According to RPBE//r2SCAN+rVV10, the reaction H(g) + H* → H2(g) (abstraction by a radical) at a surface Sn atom next to Ge on H-passivated Ge(001)-(2×1) (2.56 nm² slab cell) (remark: not checked against measurements) has a net reaction energy including product desorption, from separated reactants to separated products of -1.96 eV, a reaction energy to the adsorbed product state, referenced to the separated reactants, before desorption of -1.96 eV and a desorption energy of the gas-phase product of 0.00 eV.
At the binary-encounter-Bethe (BEB) theory on G0W0 levels//ωB97X-D3(BJ) level, gaseous SiHMe2 (name: hydridodimethylsilicon) (remark: not checked against measurements) shows an electron-impact TICS at 8 eV of 0.0104 Å², an electron-impact TICS at 10 eV of 0.355 Å², an electron-impact TICS at 12 eV of 0.755 Å², an electron-impact TICS at 15 eV of 1.90 Å², an electron-impact TICS at 20 eV of 4.54 Å² and an electron-impact TICS at 30 eV of 8.00 Å².
According to r2SCAN+rVV10//rev-vdW-DF2, the reaction Ru(C6H6)(chd)* → Ru(cyclo[CCHCHCHCHCH])(chd)* + H* on Al-terminated RuAl(100) precovered with 22.3 Ru per nm² (1.61 nm² cell, chd: 1,3-cyclohexadiene) (remark: the same calculation in rev-vdW-DF2 missed its lab check on clean surfaces' barriers; the surface itself rearranges; may include the slab's own magnetism; an adsorbate's ring lies on the surface, and has nearly left its metal; it may split as it lands; the barrier may be far too high, as the path may not begin at the reactant's lowest pose; the program warned about an electronic state; the search may have missed a lower arrangement of the layer; a lower path, on which other bonds change too, may exist; the barrier may be too low, as DFT didn't follow the whole path) has an ETS − EIS, with the adsorbed reactant as initial state of 1.46 eV.
According to r2SCAN meta-GGA, a pair made of a substitutional S atom and a substitutional S atom (S_Si–S_Si) in Si (total spin moment of 0 μB in the +2 charge state and 1 μB in the +1 charge state) (remark: depends on the cell's size; such barriers missed their lab check, and real ones can be far lower) has a Marcus electron-capture barrier, q = +2 of 1.31 eV, a classical hole trapping barrier from configuration-coordinate potential energy curves, defect charge +1 before capture of 1.72 eV and a hole capture barrier from Marcus theory (initial charge state +1) of 2.25 eV.
At the HSE06 hybrid DFT level, a pair made of Ge-site P and Si-site Sb (P_Ge–Sb_Si) in zinc-blende SiGe (an ordered alloy, charge +1, spin 1/2, about C3v symmetry, nucleus: Ge with 3 Si at 2.38 to 2.39 Å and 1 Sb at 2.61 Å, 4.43 Å from the atom with the most spin, mean of 3 alike) shows a Voronoi atomic spin population ρ of 0.043 electrons, a s contribution to the site's PAW-sphere spin magnetisation of 0.001 electrons, a local p-channel spin population (PAW-sphere projection) of 0.015 electrons and a Nd↑ − Nd↓ in the atom's PAW sphere of 0.002 electrons.
According to PW6B95-D3(BJ)//ωB97X-D3(BJ), the gas-phase abstraction Rh(Me-amd)(CO)2 + O → Rh(CH3NC(CH2)NCH3)(CO)2 + OH (Me-amd: N,N'-dimethylacetamidinate) (remark: the same calculation in ωB97M-V missed its lab check on activation energies; the saddle lies below the separated products) has a transition-state enthalpy relative to the separated reactants at 298 K for the triplet pathway of -36.1 kJ mol⁻¹.
According to HSE06 on r2SCAN geometries, an O atom (bonded to 2 In and 2 Ga at 1.87 to 2.59 Å) in a-InGaZnO (In:Ga:Zn = 2:3:1) (melt-quench model no. 3, without defects) (remark: such values missed their lab check; a learned potential made the glass) has a ¹⁷O QCC (C_Q) of 4.00 MHz.
At the optB86b-vdW on r2SCAN geometries level, Mn on Si's site in RhSi in Pnma (remark: not checked against measurements) shows a defect formation energy of dissolved Mn, chemical potentials fixed by bulk Mn and bulk Si of 2.44 eV.